1. diffusion of iron along a Σ7 (321)[-111] symmetrical tilt grain boundary in face-centered cubic aluminum: RPBE (remark: the same calculation in r2SCAN missed its lab check; metastable, as the host can rebuild around the defect) activation energy difference relative to bulk diffusion, along the easiest direction -0.64 eV, lowest grain-boundary diffusion activation energy relative to bulk, including the segregation energy -1.45 eV
2. theta-Al2O3, Si dopant on an Al site paired with a Si dopant on an Al site (Si_Al–Si_Al), charge +1, spin 1/2, on the Al site with 4 O at a mean 1.77 Å and the Al site with 4 O at a mean 1.77 Å, about Cs symmetry, nucleus: Si with 4 O at 1.67 to 1.73 Å, part of the defect and with the most spin, mean of 2 alike: DD-PBE0 on HSE06 geometries (remark: this charge is never the stable one; the isotropic part lacks core polarization) Si-29 contact hyperfine constant -298 MHz, anisotropic ²⁹Si hyperfine constant b (A∥ = a + 2b) -26.3 MHz